Computed values

DFT (PBEsol) gives Nb3Mo3SnGe (space group R3) a formation energy per atom of -0.25 eV per atom.